DFT results

vacuum-separated Hf0.5Zr0.5O2 (011) slab containing 4 cation planes and constructed from the non-centrosymmetric orthorhombic structure (space group Pca2_1), c-axis polarization, alternating hafnium and zirconium planes, uptake of 1 OH⁻ per 37 Å² on the positive face and as many H⁺ on the negative face; r2SCAN on r2SCAN+rVV10 geometries (remark: not checked against measurements; sensitive to the arrangement of H); E_vac at the face with positive polarisation charge referenced to E_vac at the face with negative polarisation charge: 1.14 eV
vacuum-separated ZrO2 (101) slab containing 8 cation planes and constructed from the non-centrosymmetric orthorhombic structure (space group Pca2_1), polar axis [001], adsorbed species: NH2⁻ (positive face) and H⁺ (negative face), 1 each per 37 Å²; PBEsol on r2SCAN+rVV10 geometries (remark: not checked against measurements; sensitive to the arrangement of H); E_vac at the face with positive polarisation charge referenced to E_vac at the face with negative polarisation charge: 0.13 eV
vacuum-separated HfO2 (111) slab containing 5 cation planes and constructed from the non-centrosymmetric orthorhombic structure (space group Pca2_1), P ∥ c, 4 H2O(ads) per face and 1 H⁺ transferred (+ face → − face) per 45 Å² cell; PBEsol on r2SCAN+rVV10 geometries (remark: not checked against measurements; some molecules are loosely bound and turn easily; sensitive to the arrangement of H); E_vac at the face with positive polarisation charge referenced to E_vac at the face with negative polarisation charge: 0.94 eV